Sr2Mg4CuAu (C2/m), 2 + 2 superlattice by BEEF-vdW -> electronic density of states near the Fermi level (within about 0.4 eV) 0.563 states/eV per atom